Cs₂Ru(NO)Cl₅·2H₂O (P2₁/c), vacancy-mediated Cs self-diffusion, ion charge: 1, path: the easiest by HSE06 on a learned potential's paths → migration barrier Em 0.43 eV
CdS (cadmium sulfide) (P6₃mc), (213̄0) surface plane, CdS-terminated, with CdS beneath by r2SCAN+rVV10 → outward displacement of the outermost S atoms relative to the slab centre 0.17 Å
CaSn₂O₄ (Imma), (110) surface plane, terminated by a half-occupied layer of Sn, with O beneath by r2SCAN → computed energy gap at the surface 1.49 eV
MnFe₂B₄ (Immm), (112) surface plane, B-terminated, with FeB beneath by r2SCAN → site-projected magnetic moment of the outermost Fe atoms 2.41 μB, site-projected magnetic moment of the outermost Mn atoms 2.93 μB
BaMg₂Sb₂ (P3̄m1), (0001) surface plane, Mg-terminated, with Sb beneath, from the bulk band edges by HSE06 → ionisation energy 4.21 eV
LaZnPO (P4/nmm), (101) surface plane, P-terminated, with ZnO beneath by r2SCAN → isotropic surface stress f (tensile positive) 1.1 N/m
Y₄Si₂O₇S₃ (I4₁/amd), N replacing S, site 16f at 0.35 0 0 by HSE06 → acceptor level (−/0) above Ev 0.86 eV, acceptor level (−/0) below Ec 2.67 eV
bridgmanite (MgSiO3) (Pnma), Al on Si's site by r2SCAN with HSE06 band edges (remark: further charges may be stable) → full width at half maximum of the emission band at room temperature for electron capture at charge 0 0.83 eV